Compound & Symmetry & Functional & Average plasma frequency [eV] \\
\hline
CsPd$_3$PbSe$_2$ & R-3m & r2SCAN, from the Fermi surface & 1.46 \\
BaGaSi & P-6m2 & r2SCAN+rVV10, from the Fermi surface & 3.52 \\
MnPd$_3$N & Pm-3m & r2SCAN, from the Fermi surface & 3.87 \\
SrCaGa$_6$ & Imma & r2SCAN+rVV10, from the Fermi surface & 3.77 \\
Ti2C & R-3m & r2SCAN+rVV10, from the Fermi surface & 3.75 \\
LuOsB$_2$ & Pnma & r2SCAN, from the Fermi surface & 1.91 \\
KZrSe2 & P63/mmc & r2SCAN, from the Fermi surface & 3.43 \\
SrSiH & Cmcm & r2SCAN, from the Fermi surface & 3.63 \\